Within r2SCAN+rVV10, monoclinic P21/c ZrO₂ doped with 12.5% Ti on the cation sites (0 GPa, Zr₂₈Ti₄O₆₄ quasirandom supercell, single configuration) (remark: not checked against measurements) is found to have a bulk modulus (Voigt–Reuss–Hill average) of 164 GPa and a polycrystalline shear modulus in the Hill approximation of 89 GPa.

polar orthorhombic (Pca21) ZrO2 with La on 6.25% of the cation sites and F on 3.12% of the anion sites (stress-free, one quasi-random Zr30La2O62F2 cell) was studied in HSE06 (remark: not checked against measurements), where its bulk modulus (Voigt–Reuss–Hill average) equals 192 GPa and its polycrystalline shear modulus in the Hill approximation equals 96 GPa.

Within r2SCAN+rVV10, monoclinic P21/c HfO₂ doped with 9.38% Ti on the cation sites (0 GPa, Hf₂₉Ti₃O₆₄ quasirandom supercell, single configuration) (remark: not checked against measurements) is found to have a bulk modulus (Voigt–Reuss–Hill average) of 187 GPa and a polycrystalline shear modulus in the Hill approximation of 100 GPa.

Within HSE06, the polar Pca2₁ phase of ZrO₂ with 12.5 cat.% Sc and compensating vacancies on 3.12% of O sites (0 GPa, Zr₂₈Sc₄O₆₂ quasirandom supercell, single configuration) (remark: not checked against measurements; the polar phase is strongly distorted) is found to have a bulk modulus (Voigt–Reuss–Hill average) of 195 GPa and a polycrystalline shear modulus in the Hill approximation of 85 GPa.

monoclinic Hf₀.₅Zr₀.₅O₂ (P21/c) alloyed with Sc and P at 3.12% and 3.12% of the metal sites, respectively (0 GPa, Hf₁₅Zr₁₅ScPO₆₄ quasirandom supercell, single configuration) was studied in r2SCAN+rVV10 (remark: not checked against measurements), where its bulk modulus (Voigt–Reuss–Hill average) equals 190 GPa and its polycrystalline shear modulus in the Hill approximation equals 90 GPa.

Within PBEsol, ZrO₂:Sr (Pca2₁, Sr on 6.25% of cation sites, 3.12% of O sites vacant for charge balance), dopants filling adjacent (010) cation planes in turn (no external stress, supercell composition Zr₃₀Sr₂O₆₂) (remark: not checked against measurements) is found to have a bulk modulus (Voigt–Reuss–Hill average) of 187 GPa and a polycrystalline shear modulus in the Hill approximation of 88 GPa.

polar orthorhombic (space group No. 29) ZrO₂ co-substituted with Gd (12.5% of cation sites) and Si (6.25% of cation sites) plus compensating O-site vacancies (3.12% of O sites) (0 GPa, Zr₂₆Gd₄Si₂O₆₂ quasirandom supercell, single configuration) was studied in LDA (remark: not checked against measurements; the polar phase is strongly distorted), where its bulk modulus (Voigt–Reuss–Hill average) equals 196 GPa and its polycrystalline shear modulus in the Hill approximation equals 79 GPa.

P42/nmc tetragonal HfO₂ containing 25% tin on the metal sites (0 GPa, Hf₂₄Sn₈O₆₄ quasirandom supercell, single configuration) was studied in r2SCAN+rVV10 (remark: not checked against measurements; the tetragonal cell is distorted, and is tetragonal only on average), where its bulk modulus (Voigt–Reuss–Hill average) equals 176 GPa and its polycrystalline shear modulus in the Hill approximation equals 48 GPa.